1. Ga₂ScYN₄ (No. 99), keeping the YScIn₂N₄ lattice: PBEsol (remark: doubtful: the gap is so narrow that the bands may be inverted) hole effective mass m_h* harmonically averaged over directions 0.243 m0